| Compound | Case | Method | Remark | Change in adsorption energy relative to the clean surface (positive = weaker binding) [eV] |
|---|---|---|---|---|
| H2 adsorbed on Ru(0001) precovered with 3.1 Me-amd per nm² | 1.59 nm² cell, Me-amd: N,N'-dimethylacetamidinate | r²SCAN+rVV10//rev-vdW-DF2 | the same calculation in rev-vdW-DF2 missed its lab check on clean surfaces; an adsorbed state may be short-lived; it may split as it lands; the clean surface's cell may differ in width | 0.19 |
| (CH3)2NNH2 adsorbed on Mo(110) precovered with 1.1 PhMe per nm² | 1.75 nm² cell | rev-vdW-DF2 | this method missed its lab check on clean surfaces; the clean surface's cell may differ in width | 0.25 |
| atomic I adsorbed on Ir(111) precovered with 1.9 (Cp) per nm² | 1.61 nm² cell | rev-vdW-DF2 | this method missed its lab check on clean surfaces; the layer has a lower arrangement that the search missed; the clean surface's cell may differ in width | 0.19 |
| Si3H8 on EtCp-covered Co/Si-terminated CoSi(100) (1.9 EtCp per nm²) | 1.56 nm² cell | rev-vdW-DF2 | this method missed its lab check on clean surfaces; it may split as it lands; an adsorbate has partly split; an adsorbed state may be short-lived; the clean surface's cell may differ in width | 0.56 |
| CH2CH2OH adsorbate on Rh(111) precovered with acetylacetonate (acac) at an areal density of 1.9 nm⁻² | 1.57 nm² cell, acac: acetylacetonate | r²SCAN+rVV10//rev-vdW-DF2 | the same calculation in rev-vdW-DF2 missed its lab check on clean surfaces; the slab's lower magnetic state isn't used; the clean surface's cell may differ in width | -0.22 |
| TiCpCl3 adsorbed on Al-terminated Al3Ti(110) precovered with 5.0 C2H5 per nm² | 1.4 nm² cell | rev-vdW-DF2 | this method missed its lab check on clean surfaces; it binds differently on the clean surface | 0.45 |
| AlH(CH3)2 adsorbate on Al-terminated Al3Ta(110) bearing 17.2 F atoms nm⁻² | 1.4 nm² cell | r²SCAN+rVV10//rev-vdW-DF2 | the same calculation in rev-vdW-DF2 missed its lab check on clean surfaces; the surface itself rearranges; an adsorbed state may be short-lived; it may split as it lands; the layer has a lower arrangement that the search missed; may include a further rebuilding of the surface; the layer is metastable; it binds differently on the clean surface | 1.41 |
| SiH2CH3 on Ni/Si-terminated NiSi(111) with preadsorbed Cp (1.9 nm⁻²) | 1.54 nm² cell | r²SCAN+rVV10//rev-vdW-DF2 | the same calculation in rev-vdW-DF2 missed its lab check on clean surfaces; the clean surface's cell may differ in width | 0.02 |
| WBr5 on Si-terminated tetragonal WSi2(112) with 6.4 preadsorbed Cl atoms per nm² | 1.24 nm² cell | optB88-vdW//rev-vdW-DF2 | the same calculation in rev-vdW-DF2 missed its lab check on clean surfaces; the surface itself rearranges; the layer rearranges into a higher form than its reference, and a lower one may exist; the layer has a lower arrangement that the search missed; may include a further rebuilding of the surface; it binds differently on the clean surface | 2.53 |
| PF3 on Si-precovered (14.4 Si/nm²) Ru/Si-terminated CsCl-type RuSi(110) | 0.97 nm² cell | r²SCAN+rVV10//rev-vdW-DF2 | the same calculation in rev-vdW-DF2 missed its lab check on clean surfaces; an adsorbed state may be short-lived; it binds differently on the clean surface | 1.62 |
| AlCl3 on Al/Ni-terminated NiAl(110) with preadsorbed Cp (3.7 nm⁻²) | 1.64 nm² cell | rev-vdW-DF2 | this method missed its lab check on clean surfaces; an adsorbed state may be short-lived; the clean surface's cell may differ in width; it binds differently on the clean surface | 0.52 |
| atomic Cl adsorbed on Si-terminated tetragonal MoSi2(112) precovered with 2.4 (CH3)3CN per nm² | 1.65 nm² cell | optB88-vdW//rev-vdW-DF2 | the same calculation in rev-vdW-DF2 missed its lab check on clean surfaces; the clean surface's cell may differ in width | 0.00 |